compound, symmetry, case, theory, remark, result, experimental value
wurtzite ZnS, "P6_3mc, No. 186", -, HSE, -, calculated direct band gap 3.44 eV, "band gap = 3.91 eV (2H, 2 K, gap at Gamma)"
V3Co4Be7Si, "Fm-3m, No. 225", -, r²SCAN, the magnetic order is undecided, maximum local magnetic moment 0.08 μ_B; saturation magnetic polarisation Js 0.04 T; magnitude of the spin polarisation P at the Fermi energy 33 %; min(E_non-FM) − EFM 1 meV per magnetic atom, -
half-Heusler ZrIrAs, -, -, r²SCAN, -, G 68 GPa; Young's modulus E 179 GPa, -
Ta2Nb2Pb2C3, P-3m1, -, r²SCAN, -, cell volume per atom 16 Å^3/atom, -
GdTiTaO6, "Pna2_1, No. 33", elements: metals, r²SCAN, -, lowest formation energy of an AB + BA antisite defect pair 0.16 eV, -
CoRhAlGe2, P3m1, -, r²SCAN, -, net magnetization 0.0 μB per atom, -
KCuZrS3, "P2_1/m, No. 11", -, HSE, -, cell volume per atom 23 Å^3/atom, -
pyrochlore-type In2Si2O7, -, "ion: Cu, by: interstitial, directions: 1", a learned potential (on structures that it relaxed and DFT didn't), here with no correction for the supercell's size, copper interstitial migration energy along the most favorable pathway (machine-learning potential) 1.44 eV, -